DFT results

* Sn_2 cluster on monolayer MoTe₂, lowest in energy among the flat-lying isomers: r²SCAN+rVV10 shortest intracluster Sn–Sn distance 2.80 Å, min. distance to a surface tellurium atom 2.87 Å, total Bader charge of the cluster 0.16 e, cluster net spin magnetic moment from Hirshfeld analysis 0.0 μ_B, adhesion energy from a single-point free-cluster reference at the supported geometry (positive if bound) 1.42 eV
* 4-atom Sn nanocluster on a single-layer 1T-SnS₂ nanosheet, lowest in energy among the flat-lying isomers: r²SCAN+rVV10 shortest intracluster Sn–Sn distance 3.00 Å, min. distance to a surface sulfur atom 2.51 Å, total Bader charge of the cluster 1.38 e, cluster net spin magnetic moment from Hirshfeld analysis 0.0 μ_B, adhesion energy from a single-point free-cluster reference at the supported geometry (positive if bound) 2.36 eV
* Sn3 on θ-TaN(0001) terminated by a full NH layer in place of the next N, lowest in energy among the flat-lying isomers: PBEsol (remark: an idealized termination) shortest intracluster Sn–Sn distance 2.98 Å, min. distance to a surface hydrogen atom 2.18 Å, total Bader charge of the cluster 1.31 e, cluster net spin magnetic moment from Hirshfeld analysis 0.0 μ_B, adhesion energy from a single-point free-cluster reference at the supported geometry (positive if bound) 2.02 eV
* 2-atom Sn nanocluster on a single-layer 1T-PtSe₂ nanosheet, lowest in energy among the flat-lying isomers: r²SCAN+rVV10 shortest intracluster Sn–Sn distance 2.88 Å, min. distance to a surface selenium atom 2.65 Å, total Bader charge of the cluster 0.60 e, cluster net spin magnetic moment from Hirshfeld analysis 0.5 μ_B, adhesion energy from a single-point free-cluster reference at the supported geometry (positive if bound) 1.83 eV